Simulation summary

Compound  System  Functional  d(Si–O) at the defect (64-atom host supercell, 1 k-point) [angstrom]  Total spin magnetic moment [μB]
ZB InP  oxygen–silicon complex (O_P–Si_In), Cs geometry, charge q = 0  r²SCAN  1.618  0